Relaxed structures from a DFT study of these cases:
- the reaction Zr(NH2)2* + F* + NH3(g) → Zr(NH2)3* + HF(g) at a top Zr atom (originally bonded to 6 F; already out on the surface, 6.4 Å from its lattice site) on fluorinated monoclinic ZrO2(-111), with 18.0 F per nm²
- the reaction Zr(NH2)3* + F* → Zr vacancy + ZrF(NH2)3(g) at a top Zr atom (originally bonded to 6 F; already out on the surface, 6.4 Å from its lattice site) on fluorinated monoclinic ZrO2(-111), with 18.0 F per nm²
- the reaction Zr* + 4 F* → Zr vacancy + ZrF4(g) at a top Zr atom (originally bonded to 6 F; already out on the surface, 6.4 Å from its lattice site) on fluorinated monoclinic ZrO2(-111), with 18.0 F per nm²
- the reaction Zr* + 4 F* + 3 NH3(g) → Zr vacancy + ZrF(NH2)3(g) + 3 HF(g) at a top Zr atom (originally bonded to 6 F; already out on the surface, 6.4 Å from its lattice site) on fluorinated monoclinic ZrO2(-111), with 18.0 F per nm²
- a top Zr atom (originally bonded to 6 F; already out on the surface, 6.4 Å from its lattice site) carrying 2 NH2 (the surface has 2 F fewer) on fluorinated monoclinic ZrO2(-111), with 18.0 F per nm²
- a top Zr atom (originally bonded to 6 F; already out on the surface, 6.4 Å from its lattice site) carrying 3 NH2 (the surface has 3 F fewer) on fluorinated monoclinic ZrO2(-111), with 18.0 F per nm²

They can include metastable forms and reference structures, such as a clean host or a free molecule. Learned potentials proposed many of the starting structures, and made any amorphous part.

A slab (F45H6N3O48Zr36), relaxed in r2SCAN+rVV10 with the first 48 atoms held:
138
Lattice="11.9703 0 0 -4.9808 11.1149 0 0 0 30" pbc="T T F"
F 9.416 1.998 6.005
F 3.769 5.708 6.004
F -1.879 9.416 6
F 6.556 1.361 6.582
F 0.907 5.067 6.582
F 7.224 8.771 6.582
F 2.499 2.951 6.812
F 8.819 6.657 6.812
F 3.168 10.36 6.813
F -0.054 2.424 6.918
F 6.268 6.127 6.92
F 0.618 9.832 6.919
F 1.662 0.015 7.116
F 7.983 3.722 7.116
F 2.332 7.427 7.116
F 10.669 0.321 7.457
F 5.018 4.027 7.457
F -0.633 7.733 7.457
Zr 9.733 2.516 7.792
Zr 4.082 6.221 7.793
Zr -1.568 9.925 7.79
O 4.276 0.652 7.855
O -1.375 4.358 7.854
O 4.945 8.062 7.856
Zr 6.382 0.217 8.083
Zr 0.73 3.923 8.081
Zr 7.05 7.628 8.082
Zr 3.832 2.529 8.253
Zr -1.818 6.235 8.253
Zr 4.502 9.94 8.254
F 8.421 0.907 8.529
F 2.77 4.612 8.528
F -2.88 8.319 8.529
Zr 0.496 0.382 8.725
Zr 6.815 4.087 8.724
Zr 1.165 7.793 8.724
F 1.828 2.098 8.913
F 8.149 5.802 8.914
F 2.499 9.507 8.915
O 5.924 2.207 8.965
O 0.273 5.912 8.964
O 6.593 9.617 8.966
O -0.662 2.122 9.224
O 5.658 5.827 9.225
O 0.008 9.533 9.225
O 8.57 3.279 9.473
O 2.92 6.984 9.473
O -2.73 10.69 9.473
O 3.856 2.965 10.2
O -1.795 6.66 10.191
O 4.519 10.381 10.196
O 6.663 0.249 10.527
O 1.003 3.941 10.517
O 7.32 7.654 10.512
O 0.221 0.292 10.835
O 6.547 3.995 10.842
O 0.887 7.687 10.84
Zr 5.571 2.025 11.127
Zr -0.09 5.718 11.131
Zr 6.208 9.437 11.129
O 4.256 0.467 11.307
O -1.397 4.158 11.341
Zr 6.032 6.071 11.347
O 4.907 7.867 11.287
Zr 0.386 9.775 11.335
Zr -0.278 2.355 11.352
Zr 2.955 7.235 11.543
Zr -2.69 10.971 11.52
O 9.724 1.745 11.57
Zr 8.613 3.551 11.56
O 4.073 5.432 11.581
O -1.584 9.149 11.562
Zr -2.875 7.584 11.707
Zr 8.439 0.175 11.761
Zr 2.767 3.86 11.758
O 1.792 1.896 12.021
O 8.098 5.616 12.029
O 2.44 9.305 12.018
O 7.339 1.98 12.383
O 1.667 5.636 12.385
O -3.992 9.397 12.362
O 4.487 2.929 12.685
O -1.197 6.606 12.662
O 5.161 10.332 12.68
O -0.231 2.584 13.431
O 6.083 6.43 13.411
O 0.396 10.041 13.398
O 2.63 0.032 13.662
O 3.322 7.48 13.657
O 8.961 3.853 13.773
O -3.231 7.452 13.837
O 2.394 3.661 13.919
F 0.863 7.497 13.905
O 3.042 11.065 13.877
F 6.499 3.843 13.998
Zr 2.148 9.214 14.122
F 0.149 0.052 14.177
Zr 1.493 1.796 14.194
Zr 7.849 5.58 14.158
F 5.552 1.279 14.366
F -0.171 4.978 14.376
F 6.222 8.793 14.507
Zr 4.498 3.361 14.624
Zr -1.146 7.056 14.615
Zr -3.594 9.405 14.611
Zr 5.072 10.737 14.682
O 9.689 1.532 14.841
Zr 7.615 1.981 14.773
Zr 1.947 5.674 14.771
O 4.056 5.244 14.957
O -1.558 8.95 15.006
Zr 4.895 7.098 15.11
Zr -0.728 10.8 15.131
Zr -1.377 3.335 15.204
F 3.327 1.843 15.431
F 3.874 9.227 15.448
F 6.591 5.828 15.765
N -2.599 5.999 15.81
F 0.99 9.566 15.755
N 0.329 2.109 16.007
F 0.296 6.651 16.013
F 2.784 7.09 15.996
F -2.895 10.845 15.967
F 5.831 2.943 16.085
F 7.451 0.727 16.23
F 8.012 8.426 16.238
N 8.599 3.185 16.326
F 1.832 4.497 16.286
H 8.833 6.752 16.264
H 0.07 1.223 16.444
F 6.023 10.659 16.386
H -2.213 5.435 16.567
H 0.767 2.684 16.724
H 8.128 4.005 16.699
F 4.571 0.175 16.929
F -0.91 4.233 16.876
F 5.234 7.59 16.906
H 8.68 2.554 17.122

A slab (F45H6N3O48Zr36), relaxed in r2SCAN+rVV10 with the first 48 atoms held:
138
Lattice="11.9703 0 0 -4.9808 11.1149 0 0 0 30" pbc="T T F"
F 9.416 1.998 6.005
F 3.769 5.708 6.004
F -1.879 9.416 6
F 6.556 1.361 6.582
F 0.907 5.067 6.582
F 7.224 8.771 6.582
F 2.499 2.951 6.812
F 8.819 6.657 6.812
F 3.168 10.36 6.813
F -0.054 2.424 6.918
F 6.268 6.127 6.92
F 0.618 9.832 6.919
F 1.662 0.015 7.116
F 7.983 3.722 7.116
F 2.332 7.427 7.116
F 10.669 0.321 7.457
F 5.018 4.027 7.457
F -0.633 7.733 7.457
Zr 9.733 2.516 7.792
Zr 4.082 6.221 7.793
Zr -1.568 9.925 7.79
O 4.276 0.652 7.855
O -1.375 4.358 7.854
O 4.945 8.062 7.856
Zr 6.382 0.217 8.083
Zr 0.73 3.923 8.081
Zr 7.05 7.628 8.082
Zr 3.832 2.529 8.253
Zr -1.818 6.235 8.253
Zr 4.502 9.94 8.254
F 8.421 0.907 8.529
F 2.77 4.612 8.528
F -2.88 8.319 8.529
Zr 0.496 0.382 8.725
Zr 6.815 4.087 8.724
Zr 1.165 7.793 8.724
F 1.828 2.098 8.913
F 8.149 5.802 8.914
F 2.499 9.507 8.915
O 5.924 2.207 8.965
O 0.273 5.912 8.964
O 6.593 9.617 8.966
O -0.662 2.122 9.224
O 5.658 5.827 9.225
O 0.008 9.533 9.225
O 8.57 3.279 9.473
O 2.92 6.984 9.473
O -2.73 10.69 9.473
O 3.856 2.964 10.2
O -1.795 6.66 10.191
O 4.519 10.381 10.196
O 6.663 0.249 10.527
O 1.004 3.941 10.517
O 7.32 7.654 10.512
O 0.221 0.293 10.835
O 6.547 3.995 10.842
O 0.887 7.687 10.84
Zr 5.57 2.026 11.127
Zr -0.089 5.718 11.131
Zr 6.208 9.437 11.129
O 4.256 0.467 11.307
O -1.397 4.158 11.34
Zr 6.032 6.071 11.347
O 4.907 7.868 11.287
Zr 0.386 9.775 11.335
Zr -0.278 2.355 11.352
Zr 2.955 7.235 11.543
Zr -2.69 10.971 11.521
O 9.724 1.745 11.57
Zr 8.613 3.551 11.56
O 4.073 5.432 11.581
O -1.584 9.149 11.562
Zr -2.875 7.584 11.708
Zr 8.439 0.175 11.76
Zr 2.768 3.86 11.759
O 1.792 1.896 12.021
O 8.098 5.616 12.029
O 2.439 9.305 12.018
O 7.339 1.98 12.383
O 1.667 5.635 12.385
O -3.991 9.397 12.362
O 4.488 2.93 12.686
O -1.197 6.606 12.662
O 5.161 10.332 12.679
O -0.231 2.584 13.43
O 6.082 6.429 13.41
O 0.397 10.042 13.399
O 2.631 0.032 13.662
O 3.323 7.481 13.656
O 8.961 3.852 13.772
O -3.231 7.452 13.837
O 2.393 3.661 13.921
F 0.863 7.498 13.904
O 3.043 11.066 13.877
F 6.499 3.842 14.002
Zr 2.148 9.214 14.123
F 0.148 0.053 14.173
Zr 1.492 1.795 14.195
Zr 7.848 5.579 14.158
F 5.552 1.28 14.368
F -0.17 4.979 14.377
F 6.222 8.792 14.506
Zr 4.496 3.361 14.626
Zr -1.146 7.057 14.615
Zr -3.595 9.405 14.612
Zr 5.072 10.737 14.681
O 9.69 1.532 14.842
Zr 7.616 1.981 14.771
Zr 1.946 5.674 14.772
O 4.054 5.245 14.957
O -1.559 8.951 15.007
Zr 4.895 7.099 15.11
Zr -0.728 10.8 15.13
Zr -1.377 3.336 15.204
F 3.327 1.842 15.432
F 3.875 9.228 15.448
F 6.591 5.83 15.765
N -2.598 5.999 15.808
F 0.991 9.566 15.755
N 0.329 2.11 16.007
F 0.294 6.653 16.013
F 2.782 7.094 15.994
F -2.901 10.846 15.965
F 5.824 2.947 16.09
F 7.448 0.729 16.229
F 8.011 8.423 16.238
N 8.598 3.187 16.325
F 1.832 4.501 16.289
H 8.833 6.751 16.262
H 0.071 1.223 16.444
F 6.026 10.658 16.384
H -2.213 5.435 16.566
H 0.767 2.685 16.724
H 8.125 4.007 16.697
F 4.564 0.166 16.931
F -0.911 4.232 16.877
F 5.229 7.587 16.908
H 8.68 2.558 17.122

A slab (F45H6N3O48Zr36), relaxed in r2SCAN+rVV10 with the first 48 atoms held:
138
Lattice="11.9703 0 0 -4.9808 11.1149 0 0 0 30" pbc="T T F"
F 9.416 1.998 6.005
F 3.769 5.708 6.004
F -1.879 9.416 6
F 6.556 1.361 6.582
F 0.907 5.067 6.582
F 7.224 8.771 6.582
F 2.499 2.951 6.812
F 8.819 6.657 6.812
F 3.168 10.36 6.813
F -0.054 2.424 6.918
F 6.268 6.127 6.92
F 0.618 9.832 6.919
F 1.662 0.015 7.116
F 7.983 3.722 7.116
F 2.332 7.427 7.116
F 10.669 0.321 7.457
F 5.018 4.027 7.457
F -0.633 7.733 7.457
Zr 9.733 2.516 7.792
Zr 4.082 6.221 7.793
Zr -1.568 9.925 7.79
O 4.276 0.652 7.855
O -1.375 4.358 7.854
O 4.945 8.062 7.856
Zr 6.382 0.217 8.083
Zr 0.73 3.923 8.081
Zr 7.05 7.628 8.082
Zr 3.832 2.529 8.253
Zr -1.818 6.235 8.253
Zr 4.502 9.94 8.254
F 8.421 0.907 8.529
F 2.77 4.612 8.528
F -2.88 8.319 8.529
Zr 0.496 0.382 8.725
Zr 6.815 4.087 8.724
Zr 1.165 7.793 8.724
F 1.828 2.098 8.913
F 8.149 5.802 8.914
F 2.499 9.507 8.915
O 5.924 2.207 8.965
O 0.273 5.912 8.964
O 6.593 9.617 8.966
O -0.662 2.122 9.224
O 5.658 5.827 9.225
O 0.008 9.533 9.225
O 8.57 3.279 9.473
O 2.92 6.984 9.473
O -2.73 10.69 9.473
O 3.86 2.968 10.216
O -1.797 6.658 10.192
O 4.525 10.375 10.195
O 6.668 0.266 10.542
O 1.022 3.945 10.538
O 7.314 7.653 10.519
O 0.219 0.294 10.839
O 6.55 4 10.841
O 0.879 7.679 10.839
Zr -0.082 5.721 11.137
Zr 5.555 2.038 11.152
Zr 6.197 9.439 11.157
O 4.247 0.466 11.277
Zr -0.262 2.364 11.347
O -1.395 4.167 11.325
Zr 6.027 6.072 11.344
O 4.899 7.862 11.292
Zr 0.382 9.786 11.329
O 9.732 1.758 11.549
Zr 8.625 3.568 11.533
Zr 2.949 7.228 11.544
Zr -2.691 10.964 11.518
O 4.071 5.423 11.582
O -1.58 9.143 11.573
Zr 8.463 0.174 11.734
Zr -2.878 7.582 11.71
Zr 2.795 3.842 11.804
O 1.816 1.88 12.02
O 8.091 5.617 12.04
O 2.418 9.298 11.992
O 7.355 2.018 12.403
O 1.667 5.63 12.414
O -3.998 9.391 12.365
O -1.212 6.6 12.667
O 5.133 10.304 12.707
O 4.543 2.888 12.756
O -0.147 2.688 13.397
O 6.065 6.406 13.413
O 0.399 10.145 13.395
O 3.284 7.485 13.647
O 2.624 0.006 13.652
O 8.927 3.85 13.77
O -3.247 7.456 13.847
O 3.015 11.068 13.798
F 0.818 7.554 13.888
O 2.411 3.646 13.952
Zr 2.137 9.231 14.091
F 0.118 0.069 14.164
Zr 1.503 1.773 14.187
Zr 7.815 5.592 14.168
F 6.52 3.778 14.319
F -0.19 5.019 14.38
O 9.836 1.591 14.493
F 6.202 8.82 14.541
Zr 7.81 1.963 14.606
Zr -1.177 7.072 14.621
Zr -3.618 9.423 14.611
Zr 1.94 5.708 14.748
F 5.736 1.357 14.774
Zr 4.462 3.397 14.765
Zr 5.021 10.774 14.762
O 4.023 5.304 14.907
O -1.564 8.972 15.015
Zr 4.869 7.135 15.132
Zr -0.729 10.811 15.139
Zr -1.328 3.359 15.153
F 3.323 1.768 15.399
F 3.849 9.188 15.411
F 1.036 9.657 15.747
F 6.583 5.936 15.782
N -2.62 5.984 15.814
F -2.975 10.878 15.945
N 0.323 2.124 15.989
F 0.272 6.693 16.006
F 2.752 7.11 15.997
F 8.273 0.521 16.076
F 8.018 8.439 16.243
N 8.596 3.076 16.287
F 1.815 4.527 16.267
H 8.815 6.735 16.275
H 0.08 1.239 16.438
F 6.031 10.72 16.42
F 5.254 3.271 16.515
H 8.194 3.938 16.644
H -2.218 5.425 16.567
H 0.754 2.712 16.7
F -0.939 4.218 16.868
F 5.169 7.619 16.937
F 4.46 0.048 16.985
H 8.709 2.466 17.094

A slab (F45H6N3O48Zr36), relaxed in r2SCAN+rVV10 with the first 48 atoms held:
138
Lattice="11.9703 0 0 -4.9808 11.1149 0 0 0 30" pbc="T T F"
F 9.416 1.998 6.005
F 3.769 5.708 6.004
F -1.879 9.416 6
F 6.556 1.361 6.582
F 0.907 5.067 6.582
F 7.224 8.771 6.582
F 2.499 2.951 6.812
F 8.819 6.657 6.812
F 3.168 10.36 6.813
F -0.054 2.424 6.918
F 6.268 6.127 6.92
F 0.618 9.832 6.919
F 1.662 0.015 7.116
F 7.983 3.722 7.116
F 2.332 7.427 7.116
F 10.669 0.321 7.457
F 5.018 4.027 7.457
F -0.633 7.733 7.457
Zr 9.733 2.516 7.792
Zr 4.082 6.221 7.793
Zr -1.568 9.925 7.79
O 4.276 0.652 7.855
O -1.375 4.358 7.854
O 4.945 8.062 7.856
Zr 6.382 0.217 8.083
Zr 0.73 3.923 8.081
Zr 7.05 7.628 8.082
Zr 3.832 2.529 8.253
Zr -1.818 6.235 8.253
Zr 4.502 9.94 8.254
F 8.421 0.907 8.529
F 2.77 4.612 8.528
F -2.88 8.319 8.529
Zr 0.496 0.382 8.725
Zr 6.815 4.087 8.724
Zr 1.165 7.793 8.724
F 1.828 2.098 8.913
F 8.149 5.802 8.914
F 2.499 9.507 8.915
O 5.924 2.207 8.965
O 0.273 5.912 8.964
O 6.593 9.617 8.966
O -0.662 2.122 9.224
O 5.658 5.827 9.225
O 0.008 9.533 9.225
O 8.57 3.279 9.473
O 2.92 6.984 9.473
O -2.73 10.69 9.473
O 3.855 2.973 10.202
O -1.793 6.663 10.195
O 4.518 10.371 10.198
O 6.659 0.248 10.526
O 1.009 3.951 10.528
O 7.327 7.654 10.51
O 0.222 0.286 10.842
O 6.546 3.995 10.844
O 0.89 7.691 10.842
Zr 5.548 2.034 11.147
Zr -0.08 5.714 11.124
Zr 6.221 9.438 11.133
O 4.247 0.465 11.301
O -1.401 4.164 11.337
Zr 6.023 6.072 11.321
O 4.913 7.872 11.296
Zr 0.39 9.783 11.341
Zr -0.277 2.36 11.36
Zr 8.616 3.534 11.55
Zr 2.953 7.246 11.543
Zr -2.69 10.964 11.535
O 9.71 1.735 11.559
O 4.064 5.444 11.559
O -1.572 9.144 11.579
Zr 8.435 0.161 11.748
Zr -2.87 7.583 11.717
Zr 2.788 3.862 11.776
O 1.801 1.902 12.001
O 8.094 5.616 12.015
O 2.435 9.313 12.031
O 7.313 1.967 12.39
O 1.67 5.654 12.402
O -3.982 9.367 12.373
O 4.493 2.938 12.711
O -1.176 6.609 12.669
O 5.179 10.337 12.684
O -0.263 2.565 13.409
O 6.052 6.352 13.395
O 0.439 10.128 13.411
O 2.621 0.035 13.667
O 8.873 3.777 13.72
O 3.316 7.506 13.65
O 2.37 3.678 13.94
O -3.231 7.393 13.869
F 0.82 7.536 13.931
O 3.09 11.075 13.883
Zr 7.798 5.543 14.096
F 0.172 0.036 14.163
Zr 1.451 1.808 14.156
F 6.448 3.797 14.233
Zr 2.158 9.236 14.153
F -0.126 4.968 14.409
F 5.548 1.388 14.531
F 6.242 8.75 14.5
Zr -1.162 7.034 14.607
Zr 7.685 1.988 14.682
Zr 4.407 3.375 14.725
Zr 1.94 5.713 14.746
Zr -3.594 9.37 14.666
Zr 5.119 10.771 14.681
O 4.017 5.309 14.945
O -1.53 8.938 14.939
O 9.726 1.553 14.972
Zr 4.887 7.123 15.115
Zr -0.737 10.82 15.134
F 3.243 1.802 15.431
Zr -1.431 3.427 15.365
F 3.925 9.25 15.447
F -2.421 5.605 15.455
F 6.699 5.965 15.76
F 0.993 9.594 15.767
F 2.683 7.201 15.946
N 0.378 2.194 15.997
F -2.879 10.769 16.003
F 0.184 6.684 16.056
F 7.402 0.831 16.213
F 8.106 8.325 16.244
N 8.419 3.309 16.274
F 1.834 4.589 16.316
F 6.133 10.587 16.345
F 5.322 3.207 16.418
H 0.064 1.355 16.487
H 7.919 4.144 16.574
H 0.941 2.712 16.668
F 4.529 0.145 16.947
F 5.12 7.498 16.95
H 8.455 2.731 17.111
N -1.074 4.059 17.269
H -0.183 4.102 17.745
H -1.74 4.613 17.795

A slab (F45H6N3O48Zr36), relaxed in r2SCAN+rVV10 with the first 48 atoms held:
138
Lattice="11.9703 0 0 -4.9808 11.1149 0 0 0 30" pbc="T T F"
F 9.416 1.998 6.005
F 3.769 5.708 6.004
F -1.879 9.416 6
F 6.556 1.361 6.582
F 0.907 5.067 6.582
F 7.224 8.771 6.582
F 2.499 2.951 6.812
F 8.819 6.657 6.812
F 3.168 10.36 6.813
F -0.054 2.424 6.918
F 6.268 6.127 6.92
F 0.618 9.832 6.919
F 1.662 0.015 7.116
F 7.983 3.722 7.116
F 2.332 7.427 7.116
F 10.669 0.321 7.457
F 5.018 4.027 7.457
F -0.633 7.733 7.457
Zr 9.733 2.516 7.792
Zr 4.082 6.221 7.793
Zr -1.568 9.925 7.79
O 4.276 0.652 7.855
O -1.375 4.358 7.854
O 4.945 8.062 7.856
Zr 6.382 0.217 8.083
Zr 0.73 3.923 8.081
Zr 7.05 7.628 8.082
Zr 3.832 2.529 8.253
Zr -1.818 6.235 8.253
Zr 4.502 9.94 8.254
F 8.421 0.907 8.529
F 2.77 4.612 8.528
F -2.88 8.319 8.529
Zr 0.496 0.382 8.725
Zr 6.815 4.087 8.724
Zr 1.165 7.793 8.724
F 1.828 2.098 8.913
F 8.149 5.802 8.914
F 2.499 9.507 8.915
O 5.924 2.207 8.965
O 0.273 5.912 8.964
O 6.593 9.617 8.966
O -0.662 2.122 9.224
O 5.658 5.827 9.225
O 0.008 9.533 9.225
O 8.57 3.279 9.473
O 2.92 6.984 9.473
O -2.73 10.69 9.473
O 3.85 2.971 10.205
O -1.804 6.664 10.199
O 4.53 10.401 10.199
O 6.682 0.248 10.547
O 1.002 3.94 10.532
O 7.34 7.64 10.552
O 0.218 0.305 10.825
O 6.552 4.001 10.822
O 0.898 7.713 10.842
Zr 5.544 2.025 11.135
O 4.246 0.458 11.234
Zr -0.103 5.747 11.164
O 4.905 7.865 11.236
Zr 6.221 9.432 11.156
Zr -0.258 2.358 11.293
O -1.401 4.152 11.332
Zr 6.034 6.078 11.342
Zr 0.394 9.788 11.343
Zr 8.62 3.554 11.477
Zr 2.961 7.244 11.534
Zr -2.696 10.997 11.54
O 9.747 1.753 11.647
O 4.089 5.425 11.618
O -1.555 9.168 11.608
Zr 8.463 0.142 11.78
Zr 2.78 3.841 11.804
Zr -2.839 7.592 11.779
O 1.737 1.92 12.072
O 8.101 5.571 12.079
O 2.449 9.314 12.077
O 7.339 2.008 12.375
O 1.672 5.67 12.362
O -3.96 9.414 12.353
O 4.496 2.822 12.712
O -1.178 6.61 12.687
O 5.151 10.273 12.695
F -0.213 2.707 13.39
O 6.084 6.53 13.395
O 0.521 10.262 13.408
O 2.728 0.097 13.635
O 3.314 7.472 13.629
F 8.908 3.734 13.683
O 8.125 0.061 13.935
O 2.46 3.729 13.934
O -3.244 7.457 13.895
F 0.773 7.623 14.076
O 0.194 0.153 14.237
Zr 7.712 5.566 14.156
Zr 2.201 9.227 14.192
Zr 1.456 1.767 14.329
O 6.505 3.888 14.261
Zr 7.642 2.083 14.555
F 0.015 5.266 14.574
F 6.289 8.867 14.626
Zr -3.556 9.502 14.623
Zr 4.567 3.434 14.681
Zr 2.026 5.734 14.675
Zr -1.252 7.011 14.748
Zr 5.267 10.917 14.719
O -1.483 9.033 14.887
F 9.723 1.759 14.978
O 4.127 5.376 14.995
Zr -0.678 10.898 15.014
O 5.763 1.507 15.072
Zr 4.901 7.227 15.117
F 4.004 9.286 15.337
F 3.338 1.847 15.404
F 9.376 5.574 15.464
F 6.701 6.179 15.824
F 2.523 7.413 15.847
F 1.074 9.801 15.805
F 0.696 2.356 15.964
F -2.817 10.961 15.964
F -3.79 8.558 16.282
F 1.917 4.852 16.367
F 7.774 0.685 16.478
N 7.717 3.138 16.545
F -0.364 7.045 16.457
F 5.768 10.728 16.552
H 7.517 4.124 16.674
H 8.612 2.957 16.998
N 4.914 3.365 17.011
F 4.92 7.428 17.006
N 4.541 0.196 17.244
H 5.259 4.275 17.313
Zr 6.211 1.642 17.369
H 3.979 3.301 17.417
H 3.629 0.475 17.601
H -0.21 10.44 17.723
F 6.618 1.602 19.219

A slab (F45H6N3O48Zr36), relaxed in r2SCAN+rVV10 with the first 48 atoms held:
138
Lattice="11.9703 0 0 -4.9808 11.1149 0 0 0 30" pbc="T T F"
F 9.416 1.998 6.005
F 3.769 5.708 6.004
F -1.879 9.416 6
F 6.556 1.361 6.582
F 0.907 5.067 6.582
F 7.224 8.771 6.582
F 2.499 2.951 6.812
F 8.819 6.657 6.812
F 3.168 10.36 6.813
F -0.054 2.424 6.918
F 6.268 6.127 6.92
F 0.618 9.832 6.919
F 1.662 0.015 7.116
F 7.983 3.722 7.116
F 2.332 7.427 7.116
F 10.669 0.321 7.457
F 5.018 4.027 7.457
F -0.633 7.733 7.457
Zr 9.733 2.516 7.792
Zr 4.082 6.221 7.793
Zr -1.568 9.925 7.79
O 4.276 0.652 7.855
O -1.375 4.358 7.854
O 4.945 8.062 7.856
Zr 6.382 0.217 8.083
Zr 0.73 3.923 8.081
Zr 7.05 7.628 8.082
Zr 3.832 2.529 8.253
Zr -1.818 6.235 8.253
Zr 4.502 9.94 8.254
F 8.421 0.907 8.529
F 2.77 4.612 8.528
F -2.88 8.319 8.529
Zr 0.496 0.382 8.725
Zr 6.815 4.087 8.724
Zr 1.165 7.793 8.724
F 1.828 2.098 8.913
F 8.149 5.802 8.914
F 2.499 9.507 8.915
O 5.924 2.207 8.965
O 0.273 5.912 8.964
O 6.593 9.617 8.966
O -0.662 2.122 9.224
O 5.658 5.827 9.225
O 0.008 9.533 9.225
O 8.57 3.279 9.473
O 2.92 6.984 9.473
O -2.73 10.69 9.473
O 3.845 2.971 10.21
O -1.804 6.653 10.196
O 4.529 10.402 10.197
O 6.673 0.259 10.541
O 1.001 3.928 10.529
O 7.339 7.637 10.537
O 0.22 0.304 10.825
O 6.552 3.999 10.822
O 0.893 7.71 10.838
Zr 5.533 2.029 11.135
Zr -0.077 5.734 11.144
O 4.241 0.458 11.246
O 4.912 7.861 11.23
Zr 6.212 9.432 11.156
Zr -0.26 2.352 11.293
Zr 6.03 6.073 11.341
Zr 0.391 9.788 11.337
O -1.392 4.154 11.359
Zr 8.62 3.556 11.476
Zr 2.959 7.241 11.548
Zr -2.698 10.987 11.54
O 9.736 1.757 11.619
O 4.098 5.42 11.619
O -1.562 9.16 11.599
Zr 8.459 0.149 11.771
Zr 2.776 3.852 11.826
Zr -2.862 7.594 11.754
O 2.439 9.33 12.046
O 1.741 1.908 12.088
O 8.098 5.572 12.082
O 1.689 5.669 12.333
O -3.97 9.403 12.347
O 7.335 2.013 12.377
O 4.482 2.827 12.723
O -1.177 6.63 12.66
O 5.156 10.29 12.696
F -0.261 2.58 13.394
O 6.079 6.51 13.404
O 0.51 10.248 13.41
O 3.373 7.555 13.603
O 2.732 0.04 13.652
F 8.898 3.737 13.693
O 8.121 0.059 13.924
O -3.231 7.446 13.878
O 2.416 3.712 13.96
F 0.824 7.603 13.972
Zr 7.704 5.562 14.167
Zr 2.224 9.235 14.162
O 0.217 0.095 14.285
Zr 1.46 1.73 14.32
O 6.488 3.883 14.271
F -0.011 5.102 14.327
Zr 7.627 2.076 14.553
Zr -1.195 6.963 14.64
F 6.278 8.845 14.637
Zr -3.546 9.456 14.64
Zr 4.544 3.432 14.688
Zr 5.272 10.903 14.734
Zr 1.899 5.67 14.847
F 9.706 1.743 14.985
O 4.056 5.364 14.993
O -1.439 8.948 14.952
Zr -0.665 10.858 15.032
O 5.756 1.491 15.08
Zr 4.864 7.209 15.112
F 3.334 1.817 15.406
F 3.992 9.303 15.372
F 9.427 5.603 15.457
F 6.688 6.148 15.832
F 2.59 7.365 15.848
F 1.088 9.75 15.799
F 0.681 2.315 15.952
F -2.757 10.882 15.994
F 0.119 6.683 16.137
F -3.808 8.522 16.297
F 7.763 0.678 16.484
N 7.72 3.139 16.54
F 1.924 4.687 16.469
F 5.757 10.747 16.575
H 7.515 4.124 16.673
H 8.617 2.957 16.989
N 4.908 3.363 17.014
F 4.924 7.425 17.004
N 4.575 0.172 17.261
H 5.249 4.276 17.312
Zr 6.213 1.649 17.373
H 3.973 3.296 17.423
H 3.659 0.434 17.621
H -0.155 10.425 17.744
F 6.622 1.623 19.225
